{"formula": "regular Si-N bond near the interface of nitrided SiO2 on Si(001)", "case": "1.5 Å into the amorphous SiO2 from interface 1, total charge 0, reaction: Si-N + H2 → Si-H + H-N", "xc": "r2SCAN", "remark": "one path at one site in one model; may include a change elsewhere in the stack; not checked against measurements", "saddle-point energy relative to the neutral site and H2 at infinite separation [eV]": 2.33, "energy of the final state with respect to the neutral site plus free H2 [eV]": 0.54}
{"formula": "Al substituting for In near the a-HfO2/a-In3GaZn2O8 interface", "case": "1.5 Å into the amorphous In3GaZn2O8 from interface 1", "xc": "HSE06", "remark": "one site in one model; a metastable level; includes a wider rearrangement of the stack; this method missed its lab check", "+2/+1 CTL referenced to the VBM of amorphous In3GaZn2O8 [eV]": 1.18}
{"formula": "α-cristobalite SiO2(101) with 4.9 single silanols per nm²", "case": "surface O atom (bonded to H and Si, and to Mo of the adsorbate; 0.3 Å below the adsorbate-free surface's top heavy atom) beside the adsorbed product of the step O-MoOCl3* + H → O-MoOCl2* + HCl (earlier: MoOCl4 binds at O-H and loses Cl as HCl), coverage 0.61 per nm²", "xc": "r2SCAN+rVV10", "remark": "the product may have lower forms", "internuclear distance of the oxygen-hydrogen bond [Å]": 0.97, "internuclear distance of the oxygen-silicon bond [Å]": 1.67, "d(O–Mo_ads) [Å]": 2.35}
{"formula": "initially bare wurtzite ZnO(10-10) with 8.9 × 10¹⁴ O cm⁻² each replaced by 2 F", "case": "removal of one surface atom as ZnF2(g), 1.34 nm² cell", "xc": "r2SCAN+rVV10", "remark": "not checked against measurements; an upper bound", "removal energy of the most easily removed site found, with surface species providing any ligands [eV]": 3.76}
{"formula": "surface reaction CH3C(C)CH_ads → CH2C(C)CH_ads + H_ads on single-crystal Ru(10-15)", "xc": "optB88-vdW//rev-vdW-DF2", "remark": "the same calculation in rev-vdW-DF2 missed its lab check", "forward activation barrier from the adsorbed reactant [eV]": 0.89}
{"formula": "a-InGaZnO4", "case": "Ga atom (bonded to 4 O; 3.33 Å from the defect) at interstitial H (charge -1; as H on metal; nearest metals In at 1.9 Å, In at 2.0 Å, Zn at 3.3 Å, Zn at 3.3 Å and Ga at 3.3 Å)", "xc": "r2SCAN", "remark": "not checked against measurements; a learned potential made the glass; usually not the lowest form at this charge; without the cell's charged background, about 0.2 eV higher per unit of positive charge; with the core hole its sign may differ", "initial-state Ga 1s core-level shift (CLS) from the mean Ga binding energy in the defect-free film [eV]": 0.03, "initial-state gallium 1s core-electron binding energy minus that of the same atom without the defect [eV]": -0.02}
{"formula": "surface reaction MoO2Cl2(ads) + Si(ads) → MoO2Cl(ads) + SiCl(ads) on Mo(110) bearing 16.9 preadsorbed Si per nm²", "case": "1.12 nm² cell", "xc": "RPBE//rev-vdW-DF2", "remark": "the surface itself rearranges", "reverse activation energy relative to the separately adsorbed products [eV]": 1.76}
{"formula": "orthorhombic GeAsSe", "sg": "No. 52", "case": "F(i)", "xc": "r2SCAN+rVV10 with HSE06 band edges", "remark": "a lower state may be missing", "trap level Et − Ev (+1/-1) [eV]": 1.06, "trap depth Ec − Et (+1/-1) [eV]": 1.21}
{"formula": "amorphous MoO3 with 4.1 OH per nm² (a model of molybdenum's native oxide)", "case": "MoCl5 adsorbed on a full inhibitor layer of ethanol (bound by EtOH + OH* → C2H5O* + H2O; 3.4 per nm²), less one molecule per cell,, 1.46 nm² cell", "xc": "optB88-vdW//r2SCAN+rVV10", "remark": "not checked against measurements; one patch of a glass that a learned potential made", "adsorption energy of the intact molecule, negative when bound [eV]": -1.57}
{"formula": "SiH2OC(CH3)(CHC(CH3)(O)) adsorbed on Co(0001)", "xc": "optB88-vdW//rev-vdW-DF2", "remark": "the same calculation in rev-vdW-DF2 missed its lab check", "formation energy referenced to gas-phase CH4, H2O, SiH4 and H2 [eV]": 2.51}
{"formula": "a-In-Zn-O (cation ratio In:Zn = 5:1)", "case": "In atom (neighbours O at 2.10, 2.15, 2.16, 2.16 and 2.19 Å; nearest metal In at 2.93 Å; 2.15 Å from the defect) at an O vacancy (charge +1; the missing O was bonded to 4 In; nearest metals In at 1.9 Å, In at 2.1 Å, In at 2.4 Å, In at 2.9 Å and In at 3.7 Å)", "xc": "LAK on r2SCAN geometries", "remark": "not checked against measurements; a learned potential made the glass; it may ionize in a larger cell; the isotropic part lacks core polarization; this form is never the stable one in HSE06", "¹¹⁵In Fermi contact hyperfine coupling [MHz]": 438, "smallest-magnitude eigenvalue of the In-115 hyperfine matrix [MHz]": 408, "principal hyperfine parameter Aii of ¹¹⁵In (second largest in magnitude) [MHz]": 411, "strongest principal hyperfine coupling to the indium-115 nucleus [MHz]": 494}
{"formula": "AlN(0001), with NH2 on three in four of the top Al atoms and NH3 on the rest", "case": "dichlorobis(cyclopentadienyl)hafnium adsorbed, 1.00 nm² cell, gas at 10 Pa", "xc": "transition-state theory on HSE06-D3(BJ)//r2SCAN+rVV10", "remark": "not checked against measurements; the polar slab has an unscreened field", "log10(equilibrium coverage) of the molecularly adsorbed species at 250 °C, as a fraction of sites and with reactions neglected": -6.6}